formula	symmetry	system	method	remark	average outward movement of the atoms coordinating the defect site [Å]	maximum atomic displacement in the host lattice [Å]
YScB<sub>2</sub>O<sub>6</sub>	R-3	neutral vacancy on the yttrium sublattice, cell size N<sub>atoms</sub> = 40	PBE	-	0.153	0.156
ordered InAs<sub>0.4</sub>Sb<sub>0.6</sub>	Cm	neutral vacancy on the arsenic sublattice (site 2 of 2), cell size N<sub>atoms</sub> = 30	PBE	-	-0.154	0.603
BaCdSnH<sub>2</sub>	P3m1	neutral tin-on-cadmium antisite, cell size N<sub>atoms</sub> = 40	PBEsol	-	-0.272	0.272
cubic TlI	-	neutral vacancy on the iodine sublattice, cell size N<sub>atoms</sub> = 32	r2SCAN	-	0.149	0.176
ordered PbSn<sub>2</sub>S<sub>1.5</sub>Se<sub>1.5</sub>	Pm	neutral vacancy on the lead sublattice (next to 5 S and 1 Se), cell size N<sub>atoms</sub> = 24	r2SCAN	-	0.230	0.516
ordered Al<sub>0.5</sub>Ga<sub>0.5</sub>N	P-4m2	neutral vacancy on the gallium sublattice, cell size N<sub>atoms</sub> = 32	r2SCAN	doubtful: the cell, or its vacuum, may be too small for this result	0.489	0.806
MoSeTe	P6<sub>3</sub>mc	neutral vacancy on the selenium sublattice, cell size N<sub>atoms</sub> = 24	rev-vdW-DF2	-	-0.046	0.057
TaV<sub>4</sub>Mo	F-43m	neutral vacancy on the molybdenum sublattice, cell size N<sub>atoms</sub> = 24	PBEsol	-	0.016	0.095
Pd<sub>6</sub>Si<sub>2</sub>Ge	P3	neutral vacancy on the palladium sublattice (4-fold site), cell size N<sub>atoms</sub> = 27	PBEsol	-	-0.080	0.233
Zn2SSe	P3m1	neutral S-on-Se antisite (site 2 of 2), 32-atom cell	PBE	-	-0.080	0.093
Nb6PbSn	Pm-3	neutral Pb-on-Nb antisite, 32-atom cell	PBE	-	0.073	0.160
ordered Sn<sub>0.0625</sub>Si<sub>0.4375</sub>Ge<sub>0.5</sub>	Pm	neutral silicon-on-germanium antisite (site 7 of 8), cell size N<sub>atoms</sub> = 32	PBEsol	-	-0.030	0.035
In<sub>2</sub>CS	P3m1	neutral vacancy on the sulfur sublattice, cell size N<sub>atoms</sub> = 36	PBEsol	-	-0.150	0.286
Fe3Sn	P63/mmc	neutral Sn vacancy, 24-atom cell	PBEsol	-	-0.069	0.086
YSi<sub>2</sub>TaO<sub>8</sub>	I-4m2	neutral vacancy on the silicon sublattice (site 1 of 2), cell size N<sub>atoms</sub> = 36	PBE	-	-0.244	0.518
ordered MoS<sub>0.5</sub>Se<sub>0.5</sub>Te	P3m1	neutral selenium-on-tellurium antisite (site 2 of 2), cell size N<sub>atoms</sub> = 24	PBE+D3(BJ)	-	-0.034	0.034
Ti<sub>2</sub>CoNi<sub>3</sub>Si<sub>6</sub>	Amm2	neutral vacancy on the nickel sublattice (site 1 of 2), cell size N<sub>atoms</sub> = 24	PBEsol	-	-0.070	0.314
SrRuO<sub>3</sub>	Cmcm	neutral vacancy on the strontium sublattice, cell size N<sub>atoms</sub> = 30	PBE	-	0.083	0.207
Ta<sub>4</sub>Co<sub>2</sub>N	Fd-3m	neutral vacancy on the cobalt sublattice, cell size N<sub>atoms</sub> = 28	PBE	-	-0.006	0.197
RuAl<sub>2</sub>B<sub>6</sub>	R-3m	neutral boron-on-aluminum antisite, cell size N<sub>atoms</sub> = 36	PBE	-	-0.047	0.554
CuAl<sub>3</sub>	C2/m	neutral copper-on-aluminum antisite (next to 9 Al and 3 Cu), cell size N<sub>atoms</sub> = 48	r2SCAN	-	-0.038	0.136
ordered W<sub>0.5</sub>Mo<sub>0.5</sub>S<sub>0.25</sub>Se<sub>1.75</sub>	P3m1	neutral sulfur-on-tungsten antisite (site 2 of 2), cell size N<sub>atoms</sub> = 36	PBE+D3(BJ)	-	0.064	0.117
GaAl<sub>5</sub>N<sub>6</sub>	R3	neutral gallium-on-aluminum antisite (site 3 of 3), cell size N<sub>atoms</sub> = 48	PBE	-	0.055	0.061
ordered In<sub>0.5</sub>Ga<sub>0.5</sub>AlO<sub>3</sub>	R3	neutral gallium-on-indium antisite, cell size N<sub>atoms</sub> = 40	PBE	-	-0.106	0.163